MnCoSi₄ (space group #64) by r2SCAN meta-GGA -> volume 12.4 Å³/atom
NaThAgAs₂ (space group #156) by r2SCAN meta-GGA -> density 6.79 g/cm³, energy above competing phases 44 meV/atom, cohesive energy 4.00 eV/atom
YTiTaO₆(131̄) surface (space group #14) by r2SCAN meta-GGA -> surface energy 1.30 J/m2
MoTc₂ (space group #164) by r²SCAN+rVV10 -> formation energy 0.11 eV/atom
Cs₂HgSnTe₄ (space group #125) by r²SCAN+rVV10 -> formation energy -0.73 eV/atom
ordered Li₂Cd₀.₅Zn₀.₅S₂ (space group #111) by r²SCANh -> magnetic moment 0.00 μB/atom
ZnSc₈Ti₉N₁₈(0001) surface (space group #166) by r2SCAN meta-GGA -> work function 4.41 eV
NaLiSn₂Te₃ (space group #186) by r²SCANh -> calculated band gap 1.53 eV
half-Heusler ScNiBi (space group F-43m), temperature: 300, bands: hse06, carriers: holes, doping: 19 by strained cells' stresses (r²SCAN) -> longitudinal modulus, as AMSET was given it 181 GPa
LiAuGe₂Cl₆ (space group #148) by r2SCAN meta-GGA -> bulk modulus 9 GPa
Hg₂TiO₄ (space group #70) by r²SCAN+U -> shear modulus 14 GPa, Young's modulus 38 GPa
La2Hf2O7 (space group Fd-3m), temperature: 300 by Boltzmann equation in PET-OMat, on a structure that the potential relaxed and DFT didn't -> mean lattice thermal conductivity at 300 K by the Boltzmann equation in a learned potential 2.06 W/(m K), lattice thermal conductivity in its best direction at 300 K by the Boltzmann equation in a learned potential 2.06 W/(m K), lattice thermal conductivity in its worst direction at 300 K by the Boltzmann equation in a learned potential 2.06 W/(m K), ratio of the best direction's lattice thermal conductivity to the worst's at 300 K by the Boltzmann equation in a learned potential 1.00, mean lattice thermal conductivity with one isotope of each element at 300 K by the Boltzmann equation in a learned potential 2.07 W/(m K), mean width of the phonons, as a share of their frequency, at 300 K by the Boltzmann equation in a learned potential 6.10 %
Ca₂Ir₃In(101̄7) surface (space group #166) by r2SCAN meta-GGA -> surface energy 1.24 J/m2
ordered LaGa₁.₅Al₀.₅N₃ (space group #1) by DFT (PBEsol) -> electronic permittivity 6.74, lowest optical vibration at Γ 90 cm⁻¹, highest vibration at Γ, with the longitudinal shift 739 cm⁻¹, mean frequency of the polar vibrations 194 cm⁻¹
Li₂Ag₃ReO₆ (space group #12) by HSE06 hybrid DFT -> magnetic moment 0.00 μB/atom
Be3As2 (space group P42/nmc), temperature: 900, bands: hse06, carriers: holes, doping: 19 by AMSET without the carriers' screening of phonons (r²SCAN's bands fitted to HSE06's, with spin-orbit coupling) -> mobility of holes at 900 K by AMSET 45 cm²/(V s), mobility of holes at 900 K by AMSET along the second-best axis 45 cm²/(V s), share of polar phonons in the pure crystal's scattering of holes at 900 K 94 %, rate at which polar phonons scatter holes in the pure crystal at 900 K 95.4 per ps, mobility with 10¹⁹ holes per cm³ at 900 K by AMSET 39 cm²/(V s), conductivity with 10¹⁹ holes per cm³ at 900 K by AMSET 62 S/cm